DFT results

Compound; Symmetry; System; Method; Remark; Result
gas-phase reaction VCl3(OtBu) → VCl3 + OtBu; -; -; PBE0-D3(BJ); -; "r(V-O), leaving ligand, reactant geometry 1.694 Å; summed Wiberg-Mayer bond order to the departing ligand 1.21; compliance-based force constant of the bond that breaks 464 N/m; net Bader charge on the leaving group in the reactant -0.37 e; electronic dissociation energy with fragments kept at their geometries in the reactant 370 kJ/mol"
the gas-phase dissociation GeFBr → GeF + Br; -; -; ωB97M-V//ωB97X-D3(BJ); not checked against measurements; dissociation energy at 0 K 3.52 eV
third transition state for Si–N bond cleavage by aqueous HF in the silicon nitride cluster model SiF3-NHSi(OH)3; -; "3 further explicit waters, etchant at 1 mol/L, associative path; at this point: Si-O forms"; ωB97M-V/SMD//B3LYP-D4; -; "WBI of the Si–N bond to the leaving group 0.46; net atomic charge of the silicon centre from intrinsic atomic orbitals 2.05 e; IAO atomic charge on the departing N atom -0.97 e; forming-bond Si–O Wiberg index 0.06"
FeB-type hafnium monosilicide; Pnma; -; rev-vdW-DF2; -; "nearest-neighbour Hf-Hf distance 3.337 Å; minimum Hf-Si distance 2.695 Å; nearest-neighbour Si-Si distance 2.473 Å"
wurtzite GaN; P63mc; F on N's site, charge +1, spin 1/2, about Cs symmetry, nucleus: N with 4 Ga at 1.90 to 1.98 Å, 3.29 Å from the atom with the most spin; r²SCAN on HSE06 geometries; "this charge is never the stable one; in a test radical the isotropic part was over 25% off the all-electron value"; "¹⁴N Fermi contact hyperfine constant 5.50 MHz; axial part b of the ¹⁴N hyperfine interaction (A∥ = a_iso + 2b) 0.65 MHz"
hexagonal boron nitride; P6_3mc; 1/3[-12-10](10-10) slip, between atomic planes 1.47 Å apart; r2SCAN; -; Burgers vector magnitude of the slip 2.544 Å
aqueous C5H10NO2⁺; -; "singlet, protonated at amine N and carboxyl O; ligand, in any protonation state: L-prolinate"; ωB97M-V/SMD//B3LYP-D4 with no outer waters; -; "intrinsic atomic orbital (IAO) charge of the most negative donor atom -0.57 e; maximum hydrogen IAO charge 0.440 e"
gas-phase ion-pair formation e⁻ + GeMe2(SiH3) → GeMe2⁺ + SiH3⁻ + e⁻; -; -; r²SCAN-D4//ωB97X-D3(BJ); not checked against measurements; thermodynamic threshold (T = 0 K) 8.45 eV
Ga0.75Sc0.25N with 12.5% cation-site Gd doping in the layered-hexagonal (h-BN-type) phase, layers held planar; -; stress-free, one quasi-random Ga30Sc12Gd6N48 cell; HSE06 on r²SCAN+rVV10 geometries; not checked against measurements; relative energy with respect to the wurtzite phase 207.7 meV per formula unit
H-terminated Si(100)-(2×1) (one H per dimer atom) vs. a-SiO2 (4.1 OH/nm²); -; initial uptake of bis(cyclopentadienyl)ruthenium with no inhibitor, precursor at 10 Pa; transition-state theory on rev-vdW-DF2//r²SCAN+rVV10 (no better than guessing on published processes); "this method missed its lab check on sticking probabilities; first steps on ideal surfaces, not a film's selectivity; one patch of a glass that a learned potential made; the slab has a lower form; this approach missed its lab check on selectivity"; "base-10 logarithm of the ratio of uptake rates on H-passivated Si versus SiO2 at 150 °C -1.2; base-10 logarithm of the ratio of uptake rates on H-passivated Si versus SiO2 at 250 °C -1.2; base-10 logarithm of the ratio of uptake rates on H-passivated Si versus SiO2 at 350 °C -1.5"
wurtzite Ga0.75Sc0.25N doped with 8.33% B on the cation sites; -; stress-free, one quasi-random Ga32Sc12B4N48 cell, uniform polarization reversal through the layered hexagonal structure; r2SCAN; not checked against measurements; "polarization switching barrier 260.7 meV per formula unit; end-point energy difference of the switching path (final minus initial) at fixed dopant arrangement 7.7 meV per formula unit"
the gas-phase reaction SiH2Br2 → SiHBr2 + H; -; -; ωB97M(2)//PBE0-D3(BJ); not checked against measurements; reaction enthalpy ΔrH at T = 298 K 377.6 kJ/mol
gas-phase protolysis IrCp(CO)2 + HCOOH → Ir(HCOO)(CO)2 + CpH; -; -; r²SCAN-D4//ωB97X-D3(BJ); "the same calculation in ωB97M-V missed its lab check on activation energies; part of the path wasn't followed, so the barrier may be higher"; ΔH‡(298 K) relative to separated reactants on the singlet surface 58.3 kJ/mol
Ta_3/α-cristobalite SiO2(101), F coverage 4.9 per nm²; -; lowest form found, unreacted with the surface; r²SCAN+rVV10; "this method missed its lab check; rests on an intact structure that is metastable against reacting with the surface; the flat form isn't level"; "per-atom dissociation energy of the supported cluster into isolated adatoms 3.72 eV; formation energy per atom with respect to bulk metal 4.36 eV; per-atom atomisation energy of the adsorbed cluster into gas-phase atoms, leaving the clean slab 3.95 eV"
excess Na atom in non-crystalline TiSi; -; relaxed from the largest voids, mean over sites; RPBE on r²SCAN geometries; "not checked against measurements; a learned potential made the glass"; E_sol (ref. bulk Na) 1.91 eV
the gas-phase reaction InH2(NHMe) → InH + MeNH2; -; -; PBE0-D3(BJ); not checked against measurements; "reaction enthalpy ΔHr at T = 298 K 22.9 kJ/mol; entropy change of the reaction at 298 K and 1 bar 130 J/(mol K)"
gaseous SiHFClBr; -; name: bromochlorofluorosilane; B2GP-PLYP-D3(BJ)//ωB97X-D3(BJ); -; "VIE 11.41 eV; adiabatic IP 10.95 eV"
amorphous InGaZnO_x (In/Ga/Zn molar ratio 1/1/2); -; "Ga atom (bonded to 4 O; to 5 O without the defect; 2.46 Å from the defect) at an O vacancy holding one H (charge +1; as H on metal; the missing O was bonded to 1 In, 1 Ga and 2 Zn; nearest metals Zn at 2.0 Å, Zn at 2.0 Å, In at 2.2 Å, Ga at 2.5 Å and Zn at 3.4 Å)"; r2SCAN; "not checked against measurements; a learned potential made the glass; without the cell's charged background, about 0.2 eV higher per unit of positive charge; with the core hole its sign may differ"; "Ga 1s BE shift (initial state only) vs. mean Ga BE of the defect-free film 0.59 eV; initial-state Ga 1s core-level binding energy shift relative to the same atom in the defect-free structure 0.17 eV"
amorphous InGaZnO_x (In/Ga/Zn molar ratio 3/1/1); -; "O atom (bonded to 1 In and 2 Ga; 3.21 Å from the defect) at an O vacancy holding one H (charge +1; as H on metal; the missing O was bonded to 3 In and 1 Ga; nearest metals Ga at 1.7 Å, In at 2.3 Å, In at 2.6 Å, In at 2.7 Å and In at 3.3 Å)"; LAK on r²SCAN geometries; "such values missed their lab check; a learned potential made the glass"; ¹⁷O C_Q 4.52 MHz
CO2 adsorbed on Co(0001); -; -; rev-vdW-DF2; -; O–C bond distance in the adsorbate 1.17 Å
adsorbate-free cubic-phase TaN(100) with structural distortion; -; "surface Ta atom (bonded to 4 N, and to N of the adsorbate; 0.5 Å below the adsorbate-free surface's top heavy atom) beside intact adsorbed HfCp(NMe2)3, coverage 0.65 per nm²"; RPBE ΔSCF on r²SCAN+rVV10 geometries; "its lab check passed, but had no case like this; the thin slab distorts; the surface is metastable, as it has a lower form; the slab is probably too thin, so it may be 0.4 eV off; a bond of the surface opens"; Ta 4f7/2 CLS relative to the substrate component -0.64 eV
amorphous Si3N4 with 4.3×10¹⁴ cm⁻² NH2 and 4.3×10¹⁴ cm⁻² NH; -; "reaction N-H* + Ru(EtCp)2 → N-Ru(EtCp)* + EtCpH (Ru(EtCp)2 = bis(ethylcyclopentadienyl)ruthenium) at a full inhibitor layer of methanesulfonic acid (bound by MeSO3H + NH2* → CH3SO3* + NH3; 3.4 per nm²), less one molecule per cell,, 1.16 nm² cell, gas at 10 Pa"; transition-state theory on r²SCAN+rVV10; "not checked against measurements; its edge-sharing tetrahedra may be unusually reactive; one patch of a glass that a learned potential made; the separated products may be too high; the slab has a lower form; with estimated vibrations"; "Arrhenius-form activation energy for release of the gaseous product from the surface at 250 °C 1.09 eV; log10(A_des / s⁻¹) for the gaseous product at 250 °C 18.4; log10 k in s⁻¹ for the product desorption step at 250 °C 7.9"
SiO2 on Si0.75Ge0.25(001) strained to Si; -; "Si atom (bonded to 1 F at 1.58 Å and 3 O at 1.58 to 1.62 Å; bonded to the added F; 4.4 Å into the amorphous SiO2 from the interface) at an O vacancy with added F (charge 0; spin moment 1 μB; 3.8 Å into the amorphous SiO2 from the interface) in a stack"; PBEsol ΔSCF on HSE06 geometries; "atoms' shifts narrowly missed their lab check; one small model of the interface; the alloy is an ordered stand-in; the mean of any spin-split line; the frozen core made Si's shifts 12% too large in test molecules"; Si 2p binding energy shift with respect to the same atom without the defect 0.51 eV
AlH(CH3)F* → AlHF* + CH3* on Al-terminated Al3Ta(110); -; -; harmonic transition-state theory on RPBE//rev-vdW-DF2; -; "base-10 logarithm of the forward reaction rate constant in s⁻¹ at 200 °C 3.4; base-10 logarithm of the forward reaction rate constant in s⁻¹ at 300 °C 5.1; base-10 logarithm of the forward reaction rate constant in s⁻¹ at 400 °C 6.3; log10 of the site-normalized backward rate constant in s⁻¹ at unit coverages, 300 °C 10.5; common logarithm of the reaction probability per molecule striking the surface from the gas at 300 °C -0.8"
Hf2Si2O5N2 in non-crystalline form; -; reaction Si-N + HF → Si-F + H-N of one molecule with one Si-N bond, at one 1.71 Å bond picked for a low transition state, with the attacked Si bonded to 1 O and 3 N, and the leaving N to 1 Si and 2 Hf at angles of 122° and 130° to the bond; PBE0-D3(BJ) on r²SCAN+rVV10 geometries; "the same calculation in r2SCAN+rVV10 missed its lab check on reaction energies; a learned potential made the glass; the search is unsure in glasses with a metal; the molecule splits at another bond first; the attacked bond doesn't fully break"; ΔEr with respect to the isolated gas molecule and the empty glass host (exothermic if < 0) -1.02 eV
loss of one F atom from adsorbed SiF2 to the Mo(110) surface, leaving SiF* and F*; -; -; rev-vdW-DF2; -; "F-Si bond length in the transition state (breaking bond) 2.22 Å; transition-state imaginary-mode wavenumber with immobile slab atoms, sign dropped 208 cm-1; net Bader charge of the adsorbate at the transition state -0.72 e; zero-point energy correction to the forward activation energy -0.02 eV"
gas-phase reaction Al(C2H5)2(acac) → Al(CH3C(O)CHC(CH2)O)(C2H5) + C2H6; -; acac: acetylacetonate; RPBE//PBE0-D3(BJ); the same calculation in ωB97M-V missed its lab check on main-group barriers; single-step activation enthalpy at 298 K 218.2 kJ/mol
the gas-phase reaction NiCl2(cod) → NiCl(cod) + Cl; -; cod: 1,5-cyclooctadiene; PBE0-D3(BJ); a ground state's spin is unsure; "bond dissociation enthalpy (BDE) at 298 K 259.7 kJ/mol; entropy change of the reaction at 298 K and 1 bar 134 J/(mol K)"
hexagonal niobium nitride; P-6m2; Co_Nb center; r2SCAN; -; "Bader charge on Co 0.56 e; local magnetic moment on Co 1.58 μB; Ω_rel -3.1 Å3; minimum Co-N distance 2.20 Å; minimum Co-Nb distance 2.74 Å"
a-InGaZnO4 at a low density of 5.53 g/cm³; -; In atom (bonded to 5 O at 2.06 to 2.25 Å), defect-free, quenched sample 7; LAK on r²SCAN geometries; "such values missed their lab check, which had only other elements; a learned potential made the glass"; ¹¹⁵In NQCC (C_Q) 136 MHz
amorphous AlOF (a-AlOF); -; reaction AlI2* + F* + HI(g) → AlI3* + HF(g) at a top Al atom (originally bonded to 4 F and 2 O), in a rebuilt form of the surface, 1.39 nm² cell; ωB97M-V//r²SCAN+rVV10; "not checked against measurements; a state may be metastable; one site of one small amorphous model"; reaction energy of ligand uptake 1.52 eV
the aqueous cleavage of the Si-O bond of Si(OH)3-OPO(OH)2 (a cluster model of phosphosilicate glass) by water (helped by H3PO4); -; 3 further explicit waters, etchant at 1 mol/L, associative path; ωB97M-V/C-PCM//B3LYP-D4; "this method missed its lab check; the change with temperature is unreliable"; "log10 of the per-bond transition state theory rate in s⁻¹ at 80 °C in 1 M etchant 5.1; log10 of the per-bond transition state theory rate in s⁻¹ at 160 °C in 1 M etchant 4.2"